Computed values

| Crystal | Symmetry | Theory | Formation energy [eV/atom] |
|---|---|---|---|
| CsNa2CuCl4 | Cmcm | r2SCAN+rVV10 | -1.80 |
| Y2Pt5Cu5 | Pmmm | r²SCAN | -0.64 |
| Ca2Rh3Al | R-3m | r²SCAN | -0.65 |
| ZrMnSi | Pnma | r²SCAN | -0.77 |
| Rb4Au2ICl | P2/m | r2SCAN+rVV10 | -1.05 |
| Sr2Ir3 | Cmce | r²SCAN | -0.33 |
| Hf3MnAl3Ge2 | P-62m | r²SCAN | -0.50 |
| MgFeRh4Ga2 | P4/mmm | r²SCAN | -0.67 |